Computed values

| crystal | theory | result |
|---|---|---|
| arsenic defect in GaN | HSE06 configuration-coordinate curves (equal parabolas), with PBE+U band edges corrected to HSE06 | hole capture barrier 0.0685 eV |
| Hg in Al8Ga28N36 | VASP (HSE06 on PBE+U geometries) | hole capture barrier 0.650 eV; DLTS peak temp. 626 K; Eem 2.39 eV |